| Compound | Case | Method | Remark | Binding energy Eb of the oxygen 1s level with respect to the vacuum level of the surface without adsorbates (calibrated to one measured line) [eV] | ΔEB(O 1s) relative to the substrate line [eV] | O 1s CLS in the initial-state approximation, relative to the substrate peak [eV] | Final-state term of ΔEB(O 1s) relative to the substrate peak [eV] |
|---|---|---|---|---|---|---|---|
| α-cristobalite SiO2(101) with 4.9 single silanols per nm² | surface O atom (bonded to H and Si, and to Ga of the adsorbate; 0.1 Å above the adsorbate-free surface's top heavy atom) beside intact adsorbed Ga(tBu)3, coverage 0.61 per nm² | r2SCAN ΔSCF on r2SCAN+rVV10 geometries | its lab check passed, but had no case like this | 538.70 | 0.73 | 0.73 | 0.00 |